Calculated properties

Within DFT (r2SCAN), tetragonal LiPdSn4 (space group I4/mcm, #140) is found to have a mean atomic volume of 22 Å^3/atom.

hexagonal Zr3Be3Si2B (space group P-62m, #189) was studied in DFT (r2SCAN), where its formation energy per atom equals -0.7 eV/atom.

Within DFT (r2SCAN), trigonal NaCaAlF6 (space group P312, #149) is found to have a volumetric mass density of 2.97 g/cm^3, a decomposition energy ΔEd (compound minus competing phases) of 22 meV per atom and an energy of cohesion of 5.14 eV/atom.

Within r²SCAN+rVV10, monoclinic RbBr3 (space group P21/c, #14) is found to have a total magnetic moment per atom of 0.0 μ_B/atom.